DFT results

## aluminum nitride AlN, Mg_Al-Mg_Al pair, charge -1, spin 1/2, about Cs symmetry, nucleus: Al with 4 N at 1.86 to 1.89 Å, 1.86 Å from the atom with the most spin, mean of 2 alike
r²SCAN on HSE06 geometries results
quadrupole coupling eQVzz/h of ²⁷Al: 2.94 MHz
net spin on the atom (in its Voronoi cell): -0.004 electrons

## theta-Al2O3, Si_Al-Si_Al pair, charge +1, spin 1/2, on the Al site with 4 O at a mean 1.77 Å and the Al site with 4 O at a mean 1.77 Å, about Cs symmetry, nucleus: Al with 6 O at 1.85 to 1.99 Å, 3.28 Å from the atom with the most spin, mean of 2 alike
DFT-HSE06 results
remark: this charge is never the stable one
quadrupole coupling eQVzz/h of ²⁷Al: 4.21 MHz
field-gradient asymmetry η: 0.11
net spin on the atom (in its Voronoi cell): 0.008 electrons
net s spin on the atom (in its PAW sphere): 0.003 electrons
net p spin on the atom (in its PAW sphere): 0.003 electrons
net d spin on the atom (in its PAW sphere): 0.001 electrons